a-TaAlTiO$_x$ (Ta:Al:Ti = 54:29:17) / r2SCAN+rVV10 (remark: a learned potential made the glass; this method failed its lab check; its conductivities tend to be low) / harmonic (Allen-Feldman) thermal conductivity at 600 K: 0.930 W/(m K)
amorphous Sn56Si30In14 oxide / r2SCAN+rVV10 (remark: a learned potential made the glass; this method failed its lab check; its conductivities tend to be low) / harmonic (Allen-Feldman) thermal conductivity at 100 K: 0.372 W/(m K) / harmonic (Allen-Feldman) thermal conductivity at 150 K: 0.485 W/(m K) / harmonic (Allen-Feldman) thermal conductivity at 200 K: 0.559 W/(m K) / harmonic (Allen-Feldman) thermal conductivity at 250 K: 0.610 W/(m K) / harmonic (Allen-Feldman) thermal conductivity at 400 K: 0.692 W/(m K) / harmonic (Allen-Feldman) thermal conductivity at 500 K: 0.718 W/(m K)
amorphous Sn53Ga38Zn9 oxide / r2SCAN+rVV10 (remark: a learned potential made the glass; this method failed its lab check; its conductivities tend to be low) / harmonic (Allen-Feldman) thermal conductivity at 100 K: 0.454 W/(m K) / harmonic (Allen-Feldman) thermal conductivity at 150 K: 0.611 W/(m K) / harmonic (Allen-Feldman) thermal conductivity at 200 K: 0.721 W/(m K) / harmonic (Allen-Feldman) thermal conductivity at 250 K: 0.798 W/(m K) / harmonic (Allen-Feldman) thermal conductivity at 400 K: 0.919 W/(m K) / harmonic (Allen-Feldman) thermal conductivity at 500 K: 0.957 W/(m K)
a-ZnInZrGaO$_x$ (Zn:In:Zr:Ga = 46:26:15:13) / r2SCAN+rVV10 (remark: a learned potential made the glass; this method failed its lab check; its conductivities tend to be low) / harmonic (Allen-Feldman) thermal conductivity at 100 K: 0.466 W/(m K) / harmonic (Allen-Feldman) thermal conductivity at 150 K: 0.614 W/(m K) / harmonic (Allen-Feldman) thermal conductivity at 200 K: 0.714 W/(m K) / harmonic (Allen-Feldman) thermal conductivity at 250 K: 0.782 W/(m K) / harmonic (Allen-Feldman) thermal conductivity at 400 K: 0.885 W/(m K) / harmonic (Allen-Feldman) thermal conductivity at 500 K: 0.915 W/(m K)